DFT results

Within rev-vdW-DF2, SiCl<sub>3</sub> adsorbed on F-precovered (14.8 nm⁻²) Si-terminated Mo<sub>3</sub>Si(110) (1.35 nm² cell) (remark: the surface itself rearranges; the layer rearranges into a higher form than its reference, and a lower one may exist; the layer has a lower arrangement that the search missed; may include a further rebuilding of the surface) is found to have a total net Bader charge summed over the adsorbate atoms of -0.02 e, a change in surface work function after adsorption of -0.23 eV and a highest unscaled harmonic adsorbate frequency ω<sub>max</sub> of 559 cm-1.

HNMe2 adsorbed on Ge(111), with one Cl on each top Ge atom (coverage 0.80 per nm², intact) was studied in r2SCAN+rVV10 (remark: the gap nearly closes, so it's sensitive to the cell and method), where its q<sub>ads</sub> (Bader, net) equals 0.00 e and its adsorption-induced vacuum level shift equals 0.16 eV.

Cl adsorbed on the Al/Rh-terminated (110) surface of RhAl with 8.9 preadsorbed O atoms per nm² (1.01 nm² cell) was studied in rev-vdW-DF2 (remark: the surface itself rearranges; may include a further rebuilding of the surface), where its total net Bader charge summed over the adsorbate atoms equals -0.79 e, its change in surface work function after adsorption equals 0.47 eV and its highest unscaled harmonic adsorbate frequency ω<sub>max</sub> equals 346 cm-1.

CH<sub>4</sub> adsorbate on 4H-SiC(000-1) with a complete C–H termination layer (coverage 1.02 per nm², intact) was studied in r2SCAN+rVV10, where its q<sub>ads</sub> (Bader, net) equals 0.00 e and its adsorption-induced vacuum level shift equals -0.02 eV.

SiH<sub>3</sub>Cl* on Co/Si-terminated CoSi(100) bearing 3.2 pre-adsorbed N,N′-dimethylacetamidinate (Me-amd) ligands per nm² (1.56 nm² cell, Me-amd: N,N'-dimethylacetamidinate) was studied in rev-vdW-DF2 (remark: the surface itself rearranges; the layer rearranges into a higher form than its reference, and a lower one may exist; it may split as it lands; the layer has a lower arrangement that the search missed), where its total net Bader charge summed over the adsorbate atoms equals -0.27 e, its change in surface work function after adsorption equals 0.40 eV and its highest unscaled harmonic adsorbate frequency ω<sub>max</sub> equals 2143 cm-1.

Zn(C<sub>2</sub>H<sub>5</sub>)<sub>2</sub>/Ru(0001) precovered with hfac at a density of 1.3 nm⁻² (1.59 nm² cell, hfac: hexafluoroacetylacetonate) was studied in rev-vdW-DF2 (remark: an adsorbed state may be short-lived; it may split as it lands), where its total net Bader charge summed over the adsorbate atoms equals 0.06 e, its change in surface work function after adsorption equals -0.20 eV and its highest unscaled harmonic adsorbate frequency ω<sub>max</sub> equals 3000 cm-1.

Within r2SCAN+rVV10, SiMe3(NHSiMe3) adsorbed on Si(110), with one H on each top Si atom (coverage 0.80 per nm², intact) is found to have a q<sub>ads</sub> (Bader, net) of -0.02 e and an adsorption-induced vacuum level shift of 0.05 eV.

the CH<sub>2</sub>NC adsorbate on the Al/Ru-terminated RuAl(110) facet was studied in rev-vdW-DF2, where its total net Bader charge summed over the adsorbate atoms equals -0.54 e, its ΔWF on adsorption, 1.01 nm² per adsorbate equals -0.50 eV and its highest unscaled harmonic adsorbate frequency ω<sub>max</sub> equals 3088 cm-1.

Within r2SCAN+rVV10, PH3 adsorbed on bare β-Si3N4(10-10) (coverage 0.76 per nm², intact) is found to have a q<sub>ads</sub> (Bader, net) of 0.10 e and an adsorption-induced vacuum level shift of -1.36 eV.

CH<sub>2</sub>OH on (111)-oriented rhodium with a preadsorbed MeCp density of 1.9 × 10¹⁴ cm⁻² (1.57 nm² cell) was studied in rev-vdW-DF2, where its total net Bader charge summed over the adsorbate atoms equals -0.16 e, its change in surface work function after adsorption equals -0.05 eV and its highest unscaled harmonic adsorbate frequency ω<sub>max</sub> equals 3429 cm-1.

Within rev-vdW-DF2, CH3CNHCH2 adsorbed on Co/Si-terminated CoSi2(110) is found to have a total net Bader charge summed over the adsorbate atoms of -1.22 e, a ΔWF on adsorption, 1.21 nm² per adsorbate of -0.89 eV and a highest unscaled harmonic adsorbate frequency ω<sub>max</sub> of 3344 cm-1.

Within rev-vdW-DF2, Ta((CH3)3CN) adsorbed on Al-terminated Al3Ta(110) precovered with 17.2 Al per nm² (1.4 nm² cell) (remark: the surface itself rearranges; the layer rearranges into a higher form than its reference, and a lower one may exist; an adsorbed state may be short-lived) is found to have a total net Bader charge summed over the adsorbate atoms of -2.13 e, a change in surface work function after adsorption of -0.71 eV and a highest unscaled harmonic adsorbate frequency ω<sub>max</sub> of 3006 cm-1.

atomic N adsorbed on Ru/Si-terminated CsCl-type RuSi(110) precovered with 14.4 Si per nm² (0.97 nm² cell) was studied in rev-vdW-DF2 (remark: the surface itself rearranges), where its total net Bader charge summed over the adsorbate atoms equals -2.23 e, its change in surface work function after adsorption equals 0.08 eV and its highest unscaled harmonic adsorbate frequency ω<sub>max</sub> equals 664 cm-1.

H<sub>2</sub> adsorbed on H-precovered (21.4 nm⁻²) Al-terminated Al<sub>3</sub>Ti(110) (1.4 nm² cell) was studied in rev-vdW-DF2, where its total net Bader charge summed over the adsorbate atoms equals -0.01 e, its change in surface work function after adsorption equals 0.00 eV and its highest unscaled harmonic adsorbate frequency ω<sub>max</sub> equals 4258 cm-1.

Within rev-vdW-DF2, SiH<sub>4</sub> adsorbed on I-precovered (6.5 nm⁻²) Si-terminated TaSi<sub>2</sub>(10-12) (1.53 nm² cell) (remark: the surface itself rearranges; an adsorbed state may be short-lived; the search may have missed a lower arrangement of the layer) is found to have a total net Bader charge summed over the adsorbate atoms of -0.01 e, a change in surface work function after adsorption of -0.04 eV and a highest unscaled harmonic adsorbate frequency ω<sub>max</sub> of 2182 cm-1.